DFT results

Formula, Case, Functional, Remark, Overall reaction energy per atom removed [eV]
HfF4(100) slab with one more HfF4 unit, "reaction Hf* + 4 F* + 2 SiI4(g) → HfF2I2(g) + 2 SiFI3(g) at the added Hf atom (originally bonded to 6 F), periodic surface cell, 1.52 nm² in area", rev-vdW-DF2//r2SCAN+rVV10, r2SCAN+rVV10 missed its lab check on which materials etch, 1.11